compound	system	method	remark	passivation ΔE referenced to molecular O2 and N2, midgap Fermi level of Al0.25Ga0.75N, negative if exothermic [eV]
O at the site of a nitrogen dangling bond with two Si neighbours and one Ga neighbour, near a Si3N4–polar Al0.25Ga0.75N interface	1.1 Å into the amorphous Si3N4 from interface 1, the metal face, (0001), of Al0.25Ga0.75N against Si3N4	hybrid DFT (HSE06)	one site in one model; not checked against measurements	-3.92